crystal, symmetry, method, result
Li2Se4SiZn, I-4, HSEsol, theoretical least direct gap 3.67 eV; density 3.96 g/cm³; energy above competing phases -13 meV/atom
TlFe2F7 (thallium iron fluoride), P4/mbm, r2SCAN+U, theoretical least direct gap 3.36 eV